ordered InSe0.75S0.25 [R3m]; HSE06+D3(BJ); calculated widest gap in the density of states around E_F: 1.251 eV; calculated gap between the highest occupied and lowest unoccupied levels: 1.251 eV
AlGaInSb3 [P3m1], Hg_{In} (site 1 of 2), site fraction 1/6; HSE06; calculated widest gap in the density of states around E_F: 0.275 eV; calculated gap between the highest occupied and lowest unoccupied levels: 0.000 eV
InGa6As7 [R3], Bi substituting for As (site 2 of 3), 1 in 14; B1WC; calculated widest gap in the density of states around E_F: 0.785 eV; calculated gap between the highest occupied and lowest unoccupied levels: 0.785 eV
N2OTi2 [P1], V_{N}^{×} (site 4 of 6), 30-atom simulation cell; PBEsol (remark: doubtful: it relaxed to a cell whose proportions differ from the given one's by over 8%); calculated widest gap in the density of states around E_F: 1.069 eV; calculated gap between the highest occupied and lowest unoccupied levels: 0.000 eV
Hf3S5Te [P31m], V_{Hf}^{×}, 54-atom simulation cell; HSE06+D3(BJ) (remark: doubtful: a hybrid seldom loses a moment, so this one has probably kept a false state from its start); calculated widest gap in the density of states around E_F: 1.156 eV; total spin moment per cell: 0.000 Bohr magnetons; max. atomic spin moment m_s: 0.504 Bohr magnetons
InNaP [C2/m]; HSE06; calculated widest gap in the density of states around E_F: 0.985 eV; calculated gap between the highest occupied and lowest unoccupied levels: 0.985 eV
CaGe3S4 [Pm]; RS-DDH; calculated widest gap in the density of states around E_F: 0.998 eV; calculated gap between the highest occupied and lowest unoccupied levels: 0.998 eV
S2Se8Sn4Ti [P3m1], Se_{S}^{×} (site 1 of 2), 60-atom simulation cell; HSE06+D3(BJ) (remark: doubtful: the cells may differ in a second way, such as a distortion that only some of them made, so their differences needn't come from the stated change); calculated widest gap in the density of states around E_F: 0.828 eV; calculated gap between the highest occupied and lowest unoccupied levels: 0.828 eV
CsN2V [Fd-3m]; HSE06; calculated widest gap in the density of states around E_F: 1.251 eV; calculated gap between the highest occupied and lowest unoccupied levels: 1.251 eV
AlAsSe3 [C2/m], Ar_{i}^{×}, 30-atom simulation cell; LDA; calculated widest gap in the density of states around E_F: 0.685 eV; calculated gap between the highest occupied and lowest unoccupied levels: 0.685 eV
Cu2S4SiZn [Pc], Ga_{Si}, site fraction 1/4; optPBE-vdW; calculated widest gap in the density of states around E_F: 1.705 eV; calculated gap between the highest occupied and lowest unoccupied levels: 0.000 eV [measured: undoped Cu2S4SiZn (wurtz-stannite, Pmn21): band gap = 2.97 eV (300 K, indirect)]
Cd3S2Te3Zn2 [Cm], V_{S}^{×} (next to 3 Cd and 1 Zn), 30-atom simulation cell; LDA; calculated widest gap in the density of states around E_F: 0.325 eV; calculated gap between the highest occupied and lowest unoccupied levels: 0.325 eV
InGa2AlAs4 [Pm], neutral In-on-Ga antisite (site 1 of 2), 32-atom cell; HSE06@PBE; calculated widest gap in the density of states around E_F: 1.049 eV; calculated gap between the highest occupied and lowest unoccupied levels: 1.049 eV
α-Ga2O3, Au_{Ga}, 25% Au substitution; HSE06; calculated widest gap in the density of states around E_F: 1.827 eV; calculated gap between the highest occupied and lowest unoccupied levels: 1.827 eV; total spin moment per cell: 2 Bohr magnetons; max. atomic spin moment m_s: 0.951 Bohr magnetons [measured: undoped Ga2O3 (α, corundum, R-3c): band gap = 5.1 eV]
Ba2BrF2I [P4mm], Br_{I}^{×}, 24-atom simulation cell; LDA; calculated widest gap in the density of states around E_F: 4.569 eV; calculated gap between the highest occupied and lowest unoccupied levels: 4.569 eV
AsP3Si2Zn2 [C2]; HLE16; calculated widest gap in the density of states around E_F: 2.156 eV; calculated gap between the highest occupied and lowest unoccupied levels: 2.156 eV